DFT results

MgZnSe2 [P-4m2], Ag substituting for Zn, alloy with an ordered atomic arrangement by r2SCAN+rVV10 → Q_Bader(Ag), q = -1 0.29 e
B4C [Cm], Ag interstitial by DFT-r2SCAN → Q_Bader(Ag), q = +1 0.27 e, Q_Bader(Ag), q = -1 0.35 e